Calculated properties

fluorine-passivated β-Ga<sub>2</sub>O<sub>3</sub>(010) with 11.6 fluorine atoms per nm², ligand transfer F* + TiCl4 → Cl* + TiFCl3, which hands Cl to a top Ga atom (originally bonded to 3 F and 2 O), 1.37 nm² surface cell / rev-vdW-DF2//r2SCAN+rVV10 (remark: not checked against measurements; the surface is metastable, as it has a lower form) / E<sub>ads</sub> before reaction (negative = bound): -1.14 eV / net reaction energy including product desorption, relative to the separated reactants: -0.59 eV / energy of reaction from the isolated reactants to the adsorbed products, without desorption: -1.47 eV / product desorption energy: 0.88 eV
(2×1) Si(100) with F on every dimer atom, one each, etch step F2(g) → F (on a further Si and a further Si) + F (on a further Si), with the surface's Si-Si parted (the first reaction of F2 near the Si-Si back bond of (*Si)SiF3; once the site has reacted with 2 F2; Ge in place of one of the site's Si neighbours), 1.18 nm² surface cell / HSE06-D3(BJ)//r2SCAN+rVV10 (remark: not checked against measurements) / E<sub>ads</sub> before reaction (negative = bound): -0.05 eV
hydroxylated α-Al2O3(0001), with 15.3 bridging OH per nm², reaction O-H* + SiH2(NHtBu)2 → O-SiH2(NHtBu)* + tBuNH2 (first ligand exchange), 1.37 nm² cell / HSE06-D3(BJ)//r2SCAN+rVV10 (remark: not checked against measurements) / E<sub>ads</sub> before reaction (negative = bound): -1.21 eV / overall reaction energy, from separated reactants to separated products: -0.82 eV / reaction energy at the most stable site found, from separated reactants to separated products: -1.17 eV / energy of reaction from isolated reactants to adsorbed products, before any product desorbs: -1.50 eV / desorption energy of the gaseous product: 0.67 eV
hydroxylated bixbyite In2O3(111), with 3.4 bridging OH per nm², reaction O-InMe2* + H2O → O-InMe(OH)* + CH4 (co-reactant's ligand exchange; following O-H* + InMe3 → O-InMe2* + CH4; the grafted In is bonded to one O and one OH of the surface), 1.78 nm² cell / HSE06-D3(BJ)//r2SCAN+rVV10 (remark: not checked against measurements) / E<sub>ads</sub> before reaction (negative = bound): -1.05 eV / overall reaction energy, from separated reactants to separated products: -0.85 eV / energy of reaction from isolated reactants to adsorbed products, before any product desorbs: -1.07 eV / desorption energy of the gaseous product: 0.22 eV
amorphous InGaZnO<sub>4</sub> with an areal OH density of 6.9 groups/nm², reaction O-AlMe2* + H2O → O-AlMe(OH)* + CH4 (co-reactant's ligand exchange; following O-H* + AlMe3 → O-AlMe2* + CH4; the grafted Al is bonded to one O and one OH of the surface), 1.16 nm² surface cell / RPBE//r2SCAN+rVV10 (remark: not checked against measurements; one patch of a glass that a learned potential made) / E<sub>ads</sub> before reaction (negative = bound): -0.27 eV / reaction energy at the most stable site found, from separated reactants to separated products: -1.62 eV
α-cristobalite SiO2(101) with 4.9 single silanols per nm², reaction O-Hf(OMe)3* + H → O-Hf(OMe)2* + MeOH (ligand's removal by a hydrogen atom; following O-H* + Hf(OMe)4 → O-Hf(OMe)3* + MeOH; the grafted Hf is bonded to one O and one OH of the surface), 1.63 nm² cell / HSE06-D3(BJ)//r2SCAN+rVV10 (remark: not checked against measurements) / E<sub>ads</sub> before reaction (negative = bound): 0.02 eV / overall reaction energy, from separated reactants to separated products: 0.74 eV / energy of reaction from isolated reactants to adsorbed products, before any product desorbs: 0.06 eV / desorption energy of the gaseous product: 0.67 eV
fluorinated monoclinic HfO2(-111), with 18.3 F per nm², ligand transfer F* + Sn(acac)2 → acac* + SnF(acac), which hands acac to a top Hf atom (originally bonded to 5 F and 3 O), 1.31 nm² cell / ωB97M-V//r2SCAN+rVV10 (remark: not checked against measurements; the starting site has a lower form; the surface is metastable, as it has a lower form) / E<sub>ads</sub> before reaction (negative = bound): -0.89 eV / net reaction energy including product desorption, relative to the separated reactants: -0.82 eV / energy of reaction from the isolated reactants to the adsorbed products, without desorption: -2.07 eV / product desorption energy: 1.25 eV
otherwise hydrogen-terminated Si(001) 2x1 surface with rebonded SB-type steps, reaction Si2H6(g) → Si2H5* + H* (dissociative adsorption; Si2H5 goes to the Ge atom and H to the Si atom) at two neighbouring rebonded atoms at a step's foot (bare Si and bare Ge), 4.73 nm² surface cell / HSE06-D3(BJ)//r2SCAN+rVV10 (remark: not checked against measurements) / E<sub>ads</sub> before reaction (negative = bound): -0.73 eV / reaction energy relative to the separated reactants: -2.64 eV